Simulation summary

At the r2SCAN+rVV10 level, monoclinic CuYRbBr₅ [C2/c] shows a V/N of 32.7 Å³ per atom.

At the r²SCAN level, trigonal SnAlCaH [P3m1] shows a conduction-band effective mass parallel to the ab plane of 0.20 m_0 and an electron effective mass me* along the c direction of 1.4 m_0.